DFT results

crystal & system & functional & remark & distance from the attacked Si to the leaving O [Å] & distance from the attacked Si to the molecule's F [Å] & distance from the molecule's F to the transferred H [Å] & distance from the leaving O to the transferred H [Å] \\
\hline
amorphous phase of La$_{2}$Si$_{2}$O$_{7}$ & reaction Si-O + HF → Si-F + H-O of one molecule with one Si-O bond, at one 1.64 Å bond picked for a low product, with the attacked Si bonded to 4 O, and the leaving O to 1 Si and 2 La at angles of 96° and 108° to the bond, in the product & r²SCAN+rVV10 & a learned potential made the glass; other bonds change too & 3.46 & 1.68 & 3.68 & 0.98 \\